K2CuGaP2 in P4_2/m
functional: HSE06
calculated electronic band gap: 1.90 eV

Rb2Zn2W3O12 in R3
functional: HSE06
calculated electronic band gap: 5.76 eV

NaAcO2 in I41/amd
functional: DD-r2SCANH with spin-orbit coupling
calculated electronic band gap: 4.51 eV

Ca13Zn6 in Im-3, non-spin-polarized
functional: r²SCAN
calculated electronic band gap: 0.00 eV